At the LAK on r2SCAN geometries level, an In atom (bonded to 5 O; to 6 O without the defect; 2.05 Å from the defect) at an O vacancy (charge +2; the missing O was bonded to 2 In and 2 Zn; nearest metals In at 2.0 Å, Zn at 2.2 Å, Zn at 2.3 Å, Ga at 3.4 Å and Ga at 3.8 Å) in low-density amorphous InGaZnO4 (5.24 g/cm³) (remark: such values missed their lab check, which had only other elements; a learned potential made the glass; includes a lasting rearrangement of the glass) shows a C_Q(¹¹⁵In) of 307 MHz.